When Ag2Ta2Se5S in Cm (+2% uniaxial strain along [010]) is calculated with DFT-HSE06 (remark: doubtful), the calculated minimum direct band gap is 0.692 eV. We ran DFT-HSE06 on Lu2CN2O2 in P63/mmc and found that its calculated minimum direct band gap is 5.176 eV and its hole effective mass (harmonic mean over directions) is 2.312 m_e. We ran HISS+SOC on Mg2AgF5 in Cmcm (-1% isotropic strain within the (001) plane) and found that its calculated minimum direct band gap is 5.271 eV, its strain-induced change in total energy is 1.075 meV per atom and its mean in-plane stress σ∥ (positive = tensile) is -1.378 GPa. When Ga2AlAs3 in Cmc21 is calculated with DFT-r2SCAN, the calculated minimum direct band gap is 1.353 eV. When Sr2ZrTiO6 in P4/mmm is calculated with DD-r2SCANH, the calculated minimum direct band gap is 4.193 eV and the median photon energy hν for optical transitions is 9.617 eV. When MgZn2HgS4 in I-4 is calculated with evGW0@r2SCAN, the calculated minimum direct band gap is 2.988 eV. When C6N4 (tetracyanoethylene) in P-43m is calculated with DD-PBE0, the calculated minimum direct band gap is 5.665 eV. When C51H33Cl3O4S4 in P1 is calculated with AM05, the calculated minimum direct band gap is 2.582 eV.